DFT results

Within DFT-HSE06, InAlN2 (P3m1, no. 156) is found to have a calculated Eg of 2.10 eV. When Al0.5In0.5N (alloy, wurtzite, P63mc) is measured, the optical gap is 2.56 eV (film, sputtered on sapphire, degenerate n-type 10^20-10^21 cm-3, Burstein-Moss shifted).
SrNiF6 (R-3m) (at 4 GPa) was studied in DFT-HSE06, where its calculated Eg equals 4.07 eV.
Within SCAN+rVV10, GaAl3SbAs3 (R3m) (-1.2% uniaxial strain along [1-100]) is found to have a strain energy of 1.176 meV/atom and a σ_uniaxial (tensile > 0) of -1.341 GPa.
Within SCAN+rVV10, RuGa2 (Fddd) (+1.5% biaxial strain in the (001) plane) is found to have an average volume per atom of 14.0 Å³ per atom.
Within PBEsol+SOC, CrCu5 (Cmmm) is found to have a DOS within ~0.4 eV of EF of 0.466 states/eV per atom, a largest local spin magnetic moment μ_spin of 3.209 μ_B and a largest single-atom μ_orb (magnitude) of 0.017 μ_B.
Within B3LYP, BeMg3Te3S (Cm, no. 8) is found to have a calculated smallest direct gap of 3.399 eV.
Within DFT-HSE06, TiCuZnAl (F-43m) is found to have an average volume per atom of 14.2 Å³ per atom.
KTlGeCl6 (F-43m) was studied in r²SCANh, where its calculated smallest direct gap equals 3.180 eV.